DFT-r2SCAN run on AlVTi in P63/mmc, hexagonal finished: ħω_p = 0.84 eV, r.m.s. Fermi speed = 1.05 ×10⁵ m/s, ρλ = 85.2 ×10⁻¹⁶ Ω m², minimum plasma energy ħω_p = 0.83 eV, maximum Drude plasma frequency = 0.87 eV, figure of merit ρλ along the optimal transport axis = 79.3 ×10⁻¹⁶ Ω m²
DFT-r2SCAN run on Rh6Hf5Sc in Cmmm, orthorhombic finished: ħω_p = 6.00 eV, r.m.s. Fermi speed = 5.30 ×10⁵ m/s, ρλ = 7.60 ×10⁻¹⁶ Ω m², minimum plasma energy ħω_p = 5.68 eV, maximum Drude plasma frequency = 6.57 eV, figure of merit ρλ along the optimal transport axis = 6.56 ×10⁻¹⁶ Ω m²
DFT-r2SCAN run on Bi2Rh2Mg in Pmmn, orthorhombic finished: ħω_p = 3.71 eV, r.m.s. Fermi speed = 4.88 ×10⁵ m/s, ρλ = 19.0 ×10⁻¹⁶ Ω m², minimum plasma energy ħω_p = 2.87 eV, maximum Drude plasma frequency = 4.35 eV, figure of merit ρλ along the optimal transport axis = 14.2 ×10⁻¹⁶ Ω m²
DFT-r2SCAN run on RhIr2InB in P4/mmm finished: ħω_p = 3.72 eV, r.m.s. Fermi speed = 3.80 ×10⁵ m/s, ρλ = 14.0 ×10⁻¹⁶ Ω m², minimum plasma energy ħω_p = 3.60 eV, maximum Drude plasma frequency = 3.77 eV, figure of merit ρλ along the optimal transport axis = 13.9 ×10⁻¹⁶ Ω m²